{"formula": "PbSi2C3", "sg": "P3m1", "case": "neutral C vacancy (site 3 of 6), 36-atom cell", "xc": "vdW-DF-C09", "remark": "doubtful: the moment doesn't fit the electron count, so bands are partly filled on this k-mesh", "calculated gap between filled and empty levels [eV]": 0.000}